Within Boltzmann equation in r2SCAN+U+rVV10, LaMoO$_3$ in Pnma (remark: without scattering by spins) is found to have a smallest principal value of the lattice thermal conductivity tensor at 300 K from the Boltzmann transport equation with r²SCAN+U of 5.20 W/(m·K), a κ$_L$,max/κ$_L$,min at 300 K from the r²SCAN+U phonon BTE of 1.08, a r2SCAN+U BTE lattice thermal conductivity κ$_{lat}$ at 300 K, averaged over x, y and z of 5.41 W/(m·K) and an average lattice thermal conductivity at 300 K for a grain size of 20 nm (r2SCAN+U+rVV10) of 2.48 W/(m·K).